Computed values

Pd2GeSi (P21/m) by revPBE -> density of states within about 0.2 eV of the Fermi energy 0.250 states/eV per atom